Relaxed structures from a DFT study of Zr on Al's site at the 1/2⟨110⟩ edge dislocation in Al (Fm-3m)

They can include metastable forms and reference structures, such as a clean host or a free molecule. Learned potentials proposed many of the starting structures, and made any amorphous part.

The defect in the dipole's cell (Al743Zr), relaxed in PBEsol with the first 502 atoms held:
744
Lattice="44.2214 0 0 0.0733 27.8419 2.4589 0 0 9.8355" pbc="T T T"
Al 5.705 1.381 0.748
Al 17.616 1.38 0.744
Al 8.663 1.494 0.717
Al 11.652 1.538 0.703
Al 14.649 1.497 0.713
Al 35.269 0.74 0.849
Al 29.39 0.795 0.841
Al 38.201 0.826 0.834
Al 26.454 0.918 0.82
Al 41.128 0.952 0.814
Al 23.516 1.069 0.798
Al 44.054 1.094 0.795
Al 2.763 1.239 0.775
Al 20.571 1.227 0.774
Al 29.549 7.71 0.784
Al 26.724 7.805 0.781
Al 23.913 7.932 0.781
Al 43.688 7.966 0.775
Al 2.254 8.104 0.787
Al 21.132 8.079 0.795
Al 18.395 8.247 0.841
Al 4.997 8.258 0.827
Al 32.329 0.727 0.852
Al 7.69 8.405 0.917
Al 15.707 8.394 0.939
Al 10.361 8.413 1.019
Al 13.035 8.398 1.031
Al 7.086 3.719 1.524
Al 16.238 3.718 1.517
Al 10.112 3.793 1.476
Al 13.195 3.79 1.47
Al 33.798 3.027 1.644
Al 27.994 3.139 1.628
Al 30.898 3.052 1.641
Al 36.697 3.073 1.636
Al 39.597 3.172 1.621
Al 25.085 3.265 1.61
Al 42.499 3.298 1.605
Al 1.188 3.435 1.587
Al 22.164 3.411 1.589
Al 4.118 3.578 1.564
Al 19.221 3.568 1.561
Al 25.406 10.202 1.598
Al 22.637 10.352 1.61
Al 3.505 10.539 1.625
Al 19.889 10.521 1.634
Al 22.864 17.443 1.628
Al 20.097 17.596 1.641
Al 6.101 17.719 1.649
Al 17.312 17.719 1.646
Al 8.904 17.8 1.65
Al 11.71 17.828 1.65
Al 14.514 17.8 1.649
Al 6.241 10.697 1.658
Al 17.155 10.689 1.668
Al 8.977 10.79 1.696
Al 11.7 10.8 1.716
Al 14.421 10.78 1.704
Al 11.655 6.036 2.095
Al 8.524 6.027 2.199
Al 14.783 6.018 2.173
Al 5.454 5.922 2.335
Al 17.883 5.912 2.322
Al 32.364 5.342 2.441
Al 29.497 5.393 2.436
Al 35.23 5.352 2.439
Al 38.097 5.42 2.431
Al 26.625 5.492 2.425
Al 40.967 5.527 2.42
Al 23.745 5.62 2.411
Al 43.842 5.652 2.407
Al 2.512 5.784 2.388
Al 20.845 5.761 2.386
Al 24.095 12.63 2.425
Al 21.346 12.799 2.448
Al 24.37 19.717 2.442
Al 1.468 26.739 2.443
Al 22.008 26.727 2.445
Al 4.394 26.88 2.424
Al 19.069 26.879 2.423
Al 7.321 27.003 2.404
Al 16.133 27.007 2.401
Al 4.802 12.976 2.467
Al 18.598 12.964 2.473
Al 7.563 13.094 2.491
Al 10.326 13.146 2.512
Al 13.083 13.143 2.515
Al 15.841 13.085 2.497
Al 21.592 19.866 2.459
Al 4.633 19.992 2.464
Al 18.784 19.995 2.46
Al 7.463 20.091 2.46
Al 10.297 20.148 2.455
Al 13.13 20.15 2.454
Al 15.961 20.096 2.456
Al 27.911 26.417 2.5
Al 24.955 26.569 2.469
Al 42.76 26.595 2.463
Al 22.045 1.147 3.245
Al 1.297 1.166 3.244
Al 4.233 1.311 3.221
Al 19.095 1.305 3.219
Al 7.181 1.444 3.191
Al 16.135 1.446 3.186
Al 10.153 1.526 3.166
Al 13.155 1.528 3.164
Al 28.135 7.753 3.241
Al 25.316 7.866 3.239
Al 0.865 8.034 3.237
Al 22.517 8.003 3.244
Al 33.799 0.723 3.311
Al 30.859 0.752 3.307
Al 36.736 0.776 3.302
Al 27.922 0.852 3.29
Al 39.665 0.886 3.283
Al 24.986 0.992 3.268
Al 42.591 1.023 3.263
Al 3.632 8.179 3.261
Al 19.757 8.16 3.271
Al 6.349 8.34 3.325
Al 17.047 8.333 3.343
Al 22.78 15.08 3.26
Al 20.027 15.244 3.281
Al 6.145 15.385 3.292
Al 17.263 15.379 3.293
Al 8.927 15.467 3.3
Al 11.709 15.494 3.305
Al 14.488 15.464 3.302
Al 26.151 21.96 3.344
Al 23.22 22.108 3.301
Al 3.112 22.243 3.283
Al 20.329 22.245 3.282
Al 5.983 22.359 3.272
Al 8.851 22.444 3.263
Al 14.583 22.448 3.261
Al 17.453 22.364 3.269
Al 11.717 22.477 3.258
Al 9.027 8.428 3.433
Al 11.697 8.394 3.499
Al 14.37 8.41 3.452
Al 11.652 3.796 3.923
Al 2.65 3.506 4.036
Al 20.697 3.488 4.035
Al 17.735 3.647 4
Al 5.596 3.651 4.005
Al 8.59 3.769 3.958
Al 14.726 3.768 3.95
Al 32.348 3.03 4.102
Al 35.247 3.042 4.1
Al 29.447 3.089 4.094
Al 38.147 3.118 4.088
Al 26.541 3.199 4.078
Al 41.047 3.233 4.072
Al 23.627 3.337 4.059
Al 43.952 3.366 4.055
Al 26.798 10.138 4.054
Al 24.019 10.274 4.062
Al 21.261 10.434 4.079
Al 2.13 10.458 4.072
Al 4.874 10.62 4.099
Al 18.521 10.609 4.109
Al 15.787 10.747 4.146
Al 7.609 10.757 4.136
Al 24.239 17.359 4.075
Al 21.483 17.522 4.095
Al 4.702 17.663 4.107
Al 18.706 17.662 4.103
Al 7.502 17.765 4.108
Al 10.307 17.821 4.109
Al 13.113 17.821 4.108
Al 15.914 17.766 4.107
Al 24.828 24.307 4.126
Al 1.567 24.467 4.101
Al 21.895 24.46 4.102
Al 4.472 24.598 4.084
Al 18.979 24.6 4.082
Al 7.372 24.71 4.068
Al 16.072 24.715 4.065
Al 10.271 24.779 4.057
Al 13.17 24.782 4.056
Al 10.341 10.801 4.169
Al 13.059 10.794 4.173
Al 10.096 6.039 4.586
Al 13.213 6.032 4.57
Al 6.968 5.985 4.738
Al 16.353 5.978 4.715
Al 19.376 5.836 4.822
Al 3.973 5.853 4.828
Al 11.724 27.094 4.846
Al 33.797 5.339 4.899
Al 28.062 5.438 4.89
Al 30.931 5.361 4.898
Al 36.663 5.38 4.894
Al 39.532 5.47 4.885
Al 25.187 5.554 4.878
Al 42.403 5.588 4.873
Al 1.063 5.718 4.858
Al 22.299 5.689 4.859
Al 25.473 12.552 4.875
Al 22.72 12.714 4.894
Al 3.424 12.899 4.914
Al 19.973 12.884 4.919
Al 6.181 13.042 4.938
Al 17.221 13.032 4.944
Al 22.986 19.793 4.912
Al 20.191 19.933 4.919
Al 6.047 20.046 4.921
Al 17.374 20.05 4.917
Al 8.88 20.126 4.916
Al 14.546 20.129 4.914
Al 11.713 20.156 4.913
Al 26.432 26.49 4.943
Al 23.481 26.648 4.915
Al 44.226 26.667 4.911
Al 2.931 26.811 4.892
Al 20.538 26.804 4.893
Al 5.857 26.946 4.872
Al 17.601 26.947 4.871
Al 8.787 27.05 4.854
Al 14.664 27.054 4.852
Al 8.945 13.128 4.961
Al 14.462 13.121 4.967
Al 11.705 13.151 4.976
Al 29.393 26.355 4.975
Al 8.663 1.494 5.635
Al 11.652 1.538 5.621
Al 14.649 1.497 5.631
Al 26.454 0.919 5.738
Al 41.128 0.952 5.732
Al 23.516 1.069 5.716
Al 44.054 1.094 5.713
Al 2.763 1.239 5.692
Al 20.571 1.227 5.692
Al 5.705 1.381 5.666
Al 17.616 1.38 5.662
Al 29.549 7.71 5.702
Al 26.724 7.805 5.698
Al 23.913 7.932 5.698
Al 43.688 7.966 5.693
Al 2.254 8.104 5.704
Al 21.132 8.079 5.712
Al 4.997 8.258 5.745
Al 24.154 14.994 5.707
Al 21.405 15.164 5.73
Al 4.758 15.325 5.746
Al 18.647 15.317 5.747
Al 21.772 22.178 5.749
Al 4.548 22.304 5.736
Al 18.89 22.308 5.734
Al 7.418 22.407 5.726
Al 16.018 22.412 5.723
Al 10.284 22.468 5.719
Al 13.15 22.47 5.718
Al 32.329 0.727 5.77
Al 35.269 0.74 5.767
Al 29.39 0.795 5.759
Al 38.201 0.826 5.752
Al 18.395 8.247 5.759
Al 7.69 8.405 5.835
Al 7.536 15.433 5.756
Al 15.876 15.428 5.757
Al 10.318 15.488 5.762
Al 13.099 15.486 5.763
Al 24.678 22.036 5.776
Al 10.361 8.413 5.937
Al 13.035 8.397 5.948
Al 15.707 8.394 5.856
Al 7.086 3.719 6.442
Al 16.238 3.718 6.435
Al 10.112 3.792 6.393
Al 13.195 3.789 6.388
Al 27.994 3.139 6.546
Al 39.597 3.172 6.539
Al 25.085 3.265 6.528
Al 42.499 3.298 6.522
Al 1.188 3.435 6.505
Al 22.164 3.411 6.507
Al 4.118 3.578 6.481
Al 19.221 3.568 6.479
Al 25.406 10.202 6.516
Al 22.637 10.352 6.528
Al 3.505 10.539 6.543
Al 22.864 17.443 6.545
Al 20.435 24.532 6.55
Al 5.922 24.658 6.534
Al 17.525 24.662 6.532
Al 8.822 24.752 6.52
Al 11.72 24.79 6.514
Al 14.621 24.756 6.518
Al 33.798 3.027 6.561
Al 30.898 3.052 6.558
Al 36.697 3.073 6.554
Al 19.889 10.521 6.552
Al 6.241 10.697 6.576
Al 17.155 10.689 6.586
Al 8.977 10.79 6.614
Al 11.7 10.8 6.634
Al 14.421 10.78 6.622
Al 20.097 17.596 6.559
Al 6.101 17.719 6.567
Al 17.312 17.719 6.564
Al 8.904 17.8 6.567
Al 11.71 17.828 6.567
Al 14.514 17.8 6.566
Al 26.307 24.227 6.601
Al 23.359 24.385 6.572
Al 3.02 24.534 6.551
Al 11.655 6.036 7.013
Al 8.525 6.027 7.116
Al 14.782 6.018 7.09
Al 17.883 5.912 7.24
Al 38.097 5.42 7.349
Al 26.625 5.492 7.343
Al 40.967 5.527 7.338
Al 23.745 5.62 7.328
Al 43.842 5.652 7.325
Al 2.512 5.784 7.306
Al 20.845 5.761 7.304
Al 5.454 5.922 7.253
Al 24.095 12.63 7.343
Al 4.394 26.88 7.342
Al 19.069 26.879 7.341
Al 7.321 27.003 7.321
Al 16.133 27.007 7.319
Al 10.255 27.081 7.307
Al 13.195 27.084 7.307
Al 32.364 5.342 7.358
Al 29.497 5.393 7.354
Al 35.23 5.352 7.356
Al 21.346 12.799 7.365
Al 4.802 12.976 7.385
Al 18.598 12.964 7.391
Al 7.563 13.094 7.408
Al 10.326 13.146 7.43
Al 13.083 13.143 7.433
Al 15.841 13.085 7.415
Al 24.37 19.717 7.36
Al 21.592 19.866 7.376
Al 4.633 19.992 7.382
Al 18.784 19.995 7.377
Al 7.463 20.091 7.377
Al 10.297 20.148 7.373
Al 13.13 20.15 7.372
Al 15.961 20.096 7.374
Al 27.911 26.417 7.418
Al 24.955 26.569 7.387
Al 42.76 26.595 7.38
Al 1.468 26.739 7.361
Al 22.008 26.727 7.363
Al 4.233 1.311 8.139
Al 19.095 1.305 8.136
Al 7.181 1.444 8.108
Al 16.135 1.446 8.104
Al 10.153 1.526 8.083
Al 13.154 1.528 8.081
Al 33.799 0.723 8.229
Al 30.859 0.752 8.224
Al 36.736 0.776 8.219
Al 27.922 0.852 8.207
Al 39.665 0.886 8.2
Al 24.986 0.992 8.185
Al 42.591 1.023 8.18
Al 22.045 1.147 8.163
Al 1.297 1.166 8.161
Al 28.135 7.753 8.158
Al 25.316 7.866 8.156
Al 0.865 8.034 8.155
Al 22.518 8.003 8.161
Al 3.632 8.179 8.178
Al 19.757 8.159 8.188
Al 6.349 8.34 8.242
Al 22.78 15.08 8.178
Al 20.027 15.244 8.198
Al 6.145 15.385 8.21
Al 17.263 15.379 8.211
Al 8.927 15.467 8.218
Al 11.709 15.494 8.223
Al 14.488 15.464 8.22
Al 23.22 22.108 8.219
Al 3.112 22.243 8.201
Al 20.329 22.245 8.2
Al 5.983 22.359 8.19
Al 8.851 22.444 8.18
Al 14.583 22.448 8.178
Al 17.453 22.364 8.187
Al 11.717 22.477 8.176
Al 17.047 8.334 8.26
Al 26.151 21.96 8.262
Al 9.026 8.428 8.35
Al 11.697 8.394 8.416
Al 14.37 8.41 8.369
Al 11.652 3.796 8.841
Al 17.735 3.647 8.917
Al 5.597 3.651 8.922
Al 8.59 3.769 8.875
Al 14.726 3.768 8.867
Al 32.348 3.03 9.02
Al 35.247 3.042 9.017
Al 29.447 3.089 9.011
Al 38.147 3.118 9.005
Al 26.541 3.199 8.996
Al 41.047 3.233 8.989
Al 23.627 3.337 8.976
Al 43.952 3.366 8.972
Al 2.649 3.506 8.953
Al 20.697 3.488 8.953
Al 26.798 10.138 8.971
Al 24.019 10.274 8.979
Al 21.261 10.434 8.996
Al 2.13 10.458 8.99
Al 4.874 10.62 9.017
Al 18.522 10.609 9.026
Al 24.239 17.359 8.993
Al 21.483 17.522 9.012
Al 4.702 17.663 9.024
Al 18.706 17.662 9.021
Al 7.502 17.765 9.025
Al 10.307 17.821 9.026
Al 13.113 17.821 9.025
Al 15.914 17.766 9.024
Al 24.828 24.307 9.044
Al 1.567 24.467 9.018
Al 21.895 24.46 9.019
Al 4.472 24.598 9.001
Al 18.979 24.6 8.999
Al 7.372 24.71 8.985
Al 16.072 24.715 8.983
Al 10.271 24.779 8.975
Al 13.17 24.782 8.974
Al 15.787 10.747 9.063
Al 7.609 10.757 9.053
Al 10.341 10.801 9.086
Al 13.059 10.794 9.09
Al 10.095 6.039 9.503
Al 13.213 6.032 9.488
Al 16.352 5.978 9.631
Al 19.376 5.836 9.739
Al 3.973 5.853 9.745
Al 6.968 5.985 9.654
Al 33.797 5.339 9.816
Al 28.062 5.438 9.807
Al 30.931 5.361 9.815
Al 36.663 5.38 9.811
Al 39.532 5.47 9.802
Al 25.187 5.554 9.795
Al 42.403 5.588 9.79
Al 1.063 5.718 9.775
Al 22.299 5.689 9.777
Al 25.473 12.552 9.792
Al 22.72 12.714 9.812
Al 3.424 12.899 9.832
Al 19.973 12.884 9.837
Al 22.986 19.793 9.829
Al 20.191 19.933 9.836
Al 6.047 20.046 9.838
Al 17.374 20.05 9.834
Al 8.88 20.126 9.833
Al 14.546 20.129 9.831
Al 11.713 20.156 9.83
Al 23.481 26.648 9.833
Al 44.226 26.667 9.828
Al 2.931 26.811 9.81
Al 20.538 26.804 9.81
Al 5.857 26.946 9.79
Al 17.601 26.948 9.788
Al 8.787 27.05 9.771
Al 11.724 27.094 9.764
Al 14.664 27.054 9.77
Al 6.181 13.042 9.855
Al 17.221 13.032 9.861
Al 8.945 13.128 9.878
Al 14.462 13.122 9.884
Al 11.705 13.151 9.893
Al 29.393 26.355 9.893
Al 26.432 26.49 9.86
Al 24.154 14.994 10.624
Al 21.405 15.164 10.648
Al 7.418 22.407 10.643
Al 16.018 22.412 10.64
Al 10.284 22.468 10.636
Al 13.15 22.47 10.635
Al 4.758 15.325 10.664
Al 18.647 15.317 10.664
Al 7.536 15.433 10.673
Al 15.876 15.428 10.674
Al 10.318 15.488 10.68
Al 13.099 15.486 10.681
Al 24.677 22.036 10.693
Al 21.772 22.178 10.667
Al 4.548 22.304 10.654
Al 18.89 22.308 10.651
Al 17.525 24.662 11.449
Al 8.822 24.751 11.437
Al 11.72 24.79 11.431
Al 14.621 24.756 11.435
Al 26.307 24.227 11.519
Al 23.359 24.385 11.489
Al 3.02 24.534 11.468
Al 20.435 24.532 11.468
Al 5.922 24.658 11.452
Al 10.255 27.081 12.225
Al 13.195 27.084 12.224
Al 32.382 7.662 0.788
Al 35.216 7.671 0.788
Al 38.045 7.735 0.783
Al 40.874 7.839 0.777
Al 31.048 17.029 1.537
Al 33.727 17.018 1.536
Zr 36.504 17.088 1.549
Al 30.992 10.004 1.592
Al 33.799 9.989 1.592
Al 36.602 10.042 1.591
Al 28.193 10.081 1.593
Al 39.404 10.113 1.593
Al 42.199 10.232 1.597
Al 0.751 10.38 1.605
Al 28.323 17.103 1.569
Al 39.299 17.149 1.597
Al 25.601 17.269 1.603
Al 42.009 17.302 1.621
Al 0.54 17.455 1.639
Al 3.31 17.599 1.646
Al 32.415 19.442 2.212
Al 29.76 19.41 2.274
Al 35.077 19.429 2.265
Al 32.392 12.315 2.402
Al 35.18 12.346 2.4
Al 29.619 12.368 2.404
Al 37.973 12.408 2.409
Al 26.852 12.479 2.41
Al 40.757 12.501 2.422
Al 43.516 12.652 2.432
Al 2.048 12.818 2.446
Al 27.084 19.543 2.386
Al 37.805 19.487 2.365
Al 40.506 19.591 2.419
Al 43.253 19.727 2.451
Al 1.822 19.867 2.465
Al 30.883 26.308 2.529
Al 33.89 26.279 2.535
Al 36.868 26.33 2.517
Al 39.824 26.458 2.487
Al 30.964 7.677 3.244
Al 33.798 7.657 3.247
Al 36.631 7.698 3.242
Al 39.463 7.78 3.239
Al 42.285 7.899 3.233
Al 31.018 14.67 3.2
Al 33.771 14.65 3.191
Al 36.552 14.698 3.201
Al 28.269 14.761 3.215
Al 39.335 14.781 3.23
Al 25.521 14.908 3.236
Al 42.09 14.926 3.256
Al 0.616 15.097 3.269
Al 3.375 15.255 3.282
Al 41.556 21.986 3.321
Al 0.237 22.112 3.296
Al 38.594 21.87 3.404
Al 29.211 21.823 3.473
Al 32.345 21.797 3.608
Al 35.507 21.771 3.56
Al 35.201 9.994 4.047
Al 38.005 10.057 4.047
Al 32.404 17.002 3.998
Al 35.117 17.018 4.023
Al 29.694 17.053 4.007
Al 37.905 17.083 4.048
Al 26.966 17.181 4.047
Al 29.589 10.034 4.053
Al 32.393 9.985 4.053
Al 40.807 10.165 4.055
Al 43.591 10.302 4.061
Al 40.635 17.205 4.07
Al 43.375 17.377 4.086
Al 1.92 17.529 4.104
Al 39.946 24.197 4.149
Al 42.882 24.331 4.118
Al 30.817 24.043 4.218
Al 33.909 24.019 4.23
Al 27.797 24.147 4.166
Al 36.958 24.064 4.191
Al 31.099 19.413 4.689
Al 33.769 19.42 4.682
Al 36.45 19.389 4.791
Al 28.432 19.459 4.792
Al 31.002 12.332 4.865
Al 33.784 12.307 4.857
Al 36.576 12.341 4.853
Al 28.232 12.416 4.868
Al 39.369 12.433 4.87
Al 42.14 12.573 4.888
Al 0.675 12.734 4.898
Al 39.136 19.505 4.857
Al 25.734 19.634 4.881
Al 41.863 19.654 4.897
Al 0.418 19.798 4.918
Al 3.225 19.932 4.925
Al 41.296 26.527 4.934
Al 32.383 26.281 4.993
Al 35.382 26.302 4.987
Al 38.348 26.394 4.961
Al 35.162 14.653 5.629
Al 37.945 14.719 5.647
Al 32.382 7.66 5.705
Al 35.215 7.672 5.705
Al 38.048 7.734 5.701
Al 40.875 7.836 5.694
Al 29.649 14.712 5.666
Al 32.401 14.656 5.653
Al 26.897 14.829 5.684
Al 40.709 14.852 5.703
Al 43.458 15.016 5.721
Al 1.993 15.177 5.735
Al 1.679 22.179 5.746
Al 40.091 21.92 5.801
Al 43.015 22.049 5.759
Al 27.663 21.883 5.855
Al 30.796 21.791 6.023
Al 37.039 21.807 5.96
Al 33.929 21.779 6.06
Al 33.776 17.009 6.448
Al 30.99 10.002 6.513
Al 33.798 9.983 6.511
Al 36.603 10.02 6.507
Al 28.192 10.08 6.513
Al 39.406 10.105 6.511
Al 42.201 10.23 6.515
Al 0.754 10.379 6.525
Al 31.062 17.027 6.454
Al 36.515 17.023 6.469
Al 28.332 17.105 6.487
Al 39.265 17.14 6.508
Al 25.604 17.271 6.521
Al 41.997 17.298 6.538
Al 0.533 17.453 6.556
Al 3.309 17.598 6.564
Al 38.456 24.122 6.623
Al 41.42 24.262 6.588
Al 0.118 24.399 6.566
Al 32.365 24.022 6.692
Al 35.438 24.039 6.674
Al 29.305 24.078 6.652
Al 32.43 19.421 7.114
Al 29.765 19.41 7.194
Al 35.112 19.398 7.188
Al 32.401 12.318 7.319
Al 35.185 12.319 7.306
Al 29.622 12.372 7.324
Al 37.968 12.383 7.312
Al 26.852 12.479 7.328
Al 40.748 12.503 7.337
Al 37.803 19.439 7.286
Al 27.09 19.545 7.303
Al 40.508 19.587 7.333
Al 43.514 12.656 7.35
Al 2.048 12.819 7.364
Al 43.255 19.732 7.369
Al 1.821 19.867 7.382
Al 30.883 26.306 7.447
Al 36.87 26.338 7.431
Al 39.824 26.456 7.402
Al 33.882 26.281 7.451
Al 31.037 14.684 8.116
Al 33.794 14.657 8.099
Al 36.552 14.676 8.085
Al 28.278 14.765 8.133
Al 39.315 14.783 8.134
Al 30.965 7.677 8.162
Al 33.799 7.658 8.165
Al 36.631 7.694 8.163
Al 39.462 7.781 8.157
Al 42.284 7.899 8.151
Al 25.524 14.908 8.152
Al 42.073 14.939 8.17
Al 0.609 15.099 8.189
Al 3.374 15.254 8.199
Al 41.566 21.986 8.235
Al 0.244 22.117 8.21
Al 38.604 21.864 8.312
Al 29.217 21.819 8.398
Al 32.365 21.778 8.524
Al 35.475 21.796 8.472
Al 32.408 17.028 8.9
Al 35.126 17.008 8.887
Al 29.695 17.056 8.932
Al 37.905 17.068 8.918
Al 29.592 10.036 8.97
Al 32.395 9.988 8.97
Al 35.201 9.998 8.97
Al 38.003 10.063 8.971
Al 40.803 10.167 8.972
Al 43.588 10.304 8.977
Al 26.966 17.179 8.961
Al 40.636 17.231 8.979
Al 43.375 17.379 9.011
Al 1.92 17.528 9.018
Al 42.883 24.331 9.034
Al 30.826 24.036 9.137
Al 33.905 24.024 9.15
Al 27.797 24.146 9.08
Al 36.96 24.067 9.099
Al 39.946 24.195 9.06
Al 31.08 19.422 9.602
Al 33.747 19.421 9.579
Al 36.451 19.426 9.662
Al 28.421 19.461 9.714
Al 31.014 12.338 9.776
Al 33.791 12.315 9.776
Al 28.237 12.421 9.782
Al 36.575 12.371 9.772
Al 39.359 12.443 9.79
Al 42.128 12.578 9.799
Al 0.669 12.739 9.814
Al 39.151 19.504 9.767
Al 25.73 19.633 9.796
Al 41.879 19.668 9.814
Al 0.424 19.8 9.838
Al 3.228 19.931 9.841
Al 32.379 26.285 9.912
Al 35.383 26.294 9.906
Al 38.348 26.39 9.878
Al 41.298 26.527 9.851
Al 29.652 14.718 10.582
Al 32.403 14.658 10.57
Al 35.158 14.674 10.561
Al 37.948 14.735 10.58
Al 26.896 14.828 10.6
Al 40.706 14.853 10.62
Al 43.457 15.02 10.641
Al 1.995 15.177 10.652
Al 40.099 21.922 10.723
Al 43.019 22.053 10.679
Al 1.677 22.179 10.665
Al 37.076 21.824 10.822
Al 27.657 21.886 10.773
Al 30.794 21.795 10.943
Al 33.923 21.773 10.979
Al 38.464 24.121 11.544
Al 41.416 24.26 11.506
Al 0.115 24.398 11.485
Al 32.364 24.026 11.61
Al 35.444 24.018 11.589
Al 29.299 24.082 11.566
